First-principles data

We ran r2SCAN meta-GGA on F on O's site next to interstitial H in monoclinic HfO2 in P21/c (on the O site with 4 Hf neighbours at a mean 2.20 Å, net spin 1 μB at charge -1 and 0 μB at charge -2, in a metastable form at charge -1) (remark: it has rearranged away from the named sites; one charge is never the lowest (negative U); from an extrapolated curve; such values missed their lab check) and found that its Franck–Condon energy EFC in final charge state -2, from the ground-state geometry of initial charge state -1 is 0.70 eV and its Huang–Rhys factor S for relaxation in charge state -2 from the geometry of charge state -1 is 20.